Simulation summary

compound & symmetry & case & method & remark & result \\
\hline
Na3UTe4 & P2/c & interstitial H & DFT-r2SCAN & - & H binding energy (one added atom) -0.35 eV; effective volume of one added hydrogen atom 10.1 Å³; M_tot(host cell + one H atom) − M_tot(host cell) 1 Bohr magnetons \\
Hf2 Rh5 Sn1 & Pbam, orthorhombic & H_{i} & DFT-r2SCAN & - & H binding energy (one added atom) -0.03 eV; effective volume of one added hydrogen atom 3.4 Å³; M_tot(host cell + one H atom) − M_tot(host cell) 0.00 Bohr magnetons \\
Mg3BN3 & P63/mmc & interstitial H & DFT-r2SCAN & may include the filling of a band & H binding energy (one added atom) -1.11 eV \\
Nb3AlC2 & P63/mmc & interstitial H & DFT-r2SCAN & - & H binding energy (one added atom) -0.25 eV; effective volume of one added hydrogen atom 0.3 Å³; M_tot(host cell + one H atom) − M_tot(host cell) 0.00 Bohr magnetons \\
Al1 N1 Zr2 & P63/mmc, hexagonal & H_{i} & DFT-r2SCAN & - & H binding energy (one added atom) 0.26 eV; effective volume of one added hydrogen atom -0.4 Å³; M_tot(host cell + one H atom) − M_tot(host cell) 0.00 Bohr magnetons \\
Rh4Si5 & P21/m & interstitial H & revTPSS & in a cell of 36 atoms & H binding energy (one added atom) -0.80 eV; effective volume of one added hydrogen atom 2.3 Å³ \\
Cd1 Nd1 Pd1 & P-62m, hexagonal & H_{i} & DFT-r2SCAN & 4f moments left out & H binding energy (one added atom) 0.32 eV; effective volume of one added hydrogen atom 3.6 Å³; M_tot(host cell + one H atom) − M_tot(host cell) 0.00 Bohr magnetons \\
Cu1 Mg11 Sr1 & C2/m, monoclinic & H_{i} & DFT-r2SCAN & - & H binding energy (one added atom) 0.19 eV; effective volume of one added hydrogen atom 1.4 Å³; M_tot(host cell + one H atom) − M_tot(host cell) 0.00 Bohr magnetons \\